Computed values

a regular Al-O bond near the interface of amorphous Al2O3 on amorphous InGaZn4O7, 0.9 Å into the amorphous Al2O3 from interface 1, total charge 0, reaction: Al-O + H2 → Al-H + H-O
functional: HISS
remark: one path at one site in one model; the reactants have a lower arrangement; not checked against measurements
relative energy of the initial state (zero: separated neutral site and H2 gas molecule): 1.07 eV

IrAl (Pm-3m), randomly placed Al atoms on Ir sites, 6.1 per 100 lattice sites, or 12% of the Ir sites
functional: PBEsol
typical spacing from one iridium atom to the closest other iridium atom: 2.98 Å
typical shortest Ir–Al distance for each Ir atom: 2.56 Å
typical spacing from one aluminum atom to the closest other aluminum atom: 2.66 Å

one Ga solute atom at a substitutional site 1.9 Å under the FM Co(0001) surface
functional: rev-vdW-DF2
remark: this method missed its lab check on pure metals
E_f(Ga_Co) vs. GaH3(g) − 3/2 H2(g) and FM solid Co: -1.71 eV
energy change on moving the impurity to this site from an equivalent site 4.0 Å below the surface: 0.14 eV

amorphous indium gallium zinc oxide with an atomic ratio of In:Ga:Zn = 10:1:1, In atom (bonded to 5 O at 2.04 to 2.30 Å), pristine structure from quench run 4
functional: r2SCAN
remark: such values missed their lab check, which had only other elements; a learned potential made the glass
¹¹⁵In nuclear quadrupole coupling constant (C_Q): -340 MHz
electric field gradient asymmetry parameter: 0.50